Computed values

| Compound | Space group | Functional | Remark | Energy of mixing ΔE_mix (reference states: HfSe2 and TiSe2, both in space group Pca21) [meV atom⁻¹] |
|---|---|---|---|---|
| HfTiSe4 | Pc | MS0 | doubtful: it includes the strain energy of another functional's geometry | 9.238 |
| HfTi3Se8 | P1 | HSE06 hybrid DFT | - | 9.476 |